[optB88-vdW//rev-vdW-DF2] dissociation of CH2CHCHCH2* into CH2CHCHCH* and H* on Si-terminated hexagonal MoSi2(10-11) (remark: the same calculation in rev-vdW-DF2 missed its lab check): activation barrier relative to the adsorbed reactant = 0.84 eV, energy of the activated complex relative to the reactant in the gas phase = -0.70 eV
[rev-vdW-DF2] the reaction Ru(hfac)2(CO)2* → Ru(hfac)(CO)2* + hfac* on Ru(0001) precovered with 15.7 Zn per nm², 1.59 nm² cell, hfac: hexafluoroacetylacetonate (remark: this method missed its lab check on clean surfaces' barriers; DFT didn't follow the whole path): activation barrier relative to the adsorbed reactant = 1.14 eV, energy of the activated complex relative to the reactant in the gas phase = 0.69 eV
[r2SCAN+rVV10//rev-vdW-DF2] the reaction MoO2I2* → MoOI2* + O* on Mo(321) precovered with 5.4 Al per nm², 1.11 nm² cell (remark: the same calculation in rev-vdW-DF2 missed its lab check on clean surfaces' barriers; it may split as it lands): activation barrier relative to the adsorbed reactant = 0.34 eV
[rev-vdW-DF2] reaction Rh(acac)(cod)* → Rh(acac)* + cod* on Rh(211) precovered with 11.2 H per nm², 1.78 nm² cell, acac: acetylacetonate, cod: 1,5-cyclooctadiene (remark: this method missed its lab check on clean surfaces' barriers; a lower path may have been missed; only an estimate, as no saddle converged): activation barrier relative to the adsorbed reactant = 0.95 eV, energy of the activated complex relative to the reactant in the gas phase = -1.29 eV
[optB88-vdW//rev-vdW-DF2] reaction Ti(CH3)Cp2* → TiCp2* + CH3* on Si/Ti-terminated C54-TiSi2(131) (axes a < b < c) (remark: the same calculation in rev-vdW-DF2 missed its lab check; an adsorbate's ring lies on the surface, and has nearly left its metal): activation barrier relative to the adsorbed reactant = 0.61 eV
[optB88-vdW//rev-vdW-DF2] the reaction CH2C(O)CC(CH)O* → CH2C(O)CCO* + CH* on Ir(211) precovered with 3.7 O per nm², 1.09 nm² cell (remark: the same calculation in rev-vdW-DF2 missed its lab check on clean surfaces' barriers): activation barrier relative to the adsorbed reactant = 1.37 eV, transition-state energy relative to the separately adsorbed products = 1.41 eV, coverage-induced shift of the transition-state energy from its clean-surface value, both relative to the gas phase = 1.29 eV
[r2SCAN+rVV10//rev-vdW-DF2] reaction Ni(dmap)2* → Ni(CH3N(CH3)CHCH(CH3)O)(dmap)* + H* on Ni/Si-terminated NiSi(111) precovered with 2.6 H per nm², 1.54 nm² cell, dmap: 1-dimethylamino-2-propoxide (remark: the same calculation in rev-vdW-DF2 missed its lab check on clean surfaces' barriers; further bonds break past the saddle): activation barrier relative to the adsorbed reactant = 2.21 eV, energy of the activated complex relative to the reactant in the gas phase = -2.07 eV
[optB88-vdW//rev-vdW-DF2] OH* → H* + O* on Al/Ru-terminated RuAl(110) (remark: the same calculation in rev-vdW-DF2 missed its lab check): activation barrier relative to the adsorbed reactant = 0.81 eV
[RPBE//rev-vdW-DF2] TaCl5(ads) → TaCl4(ads) + Cl(ads) on Al3Ta(110) (Al termination, I precoverage 4.3 nm⁻²), 1.4 nm² cell (remark: the reactant is unbound in this method, so this means little; the top lies below the separated reactants or products): activation barrier relative to the adsorbed reactant = 0.30 eV
[r2SCAN+rVV10//rev-vdW-DF2] the reaction MoP* → Mo* + P* on Mo/N-terminated β-Mo2N(001) (remark: the same calculation in rev-vdW-DF2 missed its lab check): activation barrier relative to the adsorbed reactant = 0.56 eV
[r2SCAN+rVV10//rev-vdW-DF2] reaction CH3C(CH2)CH2* → tmm* + H* on Al/Cu-terminated η2-CuAl(001) (axes b < c < a), tmm: trimethylenemethane (remark: the same calculation in rev-vdW-DF2 missed its lab check; the barrier may be too low, as DFT didn't follow the whole path): activation barrier relative to the adsorbed reactant = 0.97 eV
[rev-vdW-DF2] decomposition step of surface-bound cyclic CH2CH2CH2CH2CH2CH to cyclic CH2CH2CH2CH2CHCH plus adsorbed H on Pt(111) (remark: this method missed its lab check): activation barrier relative to the adsorbed reactant = 0.76 eV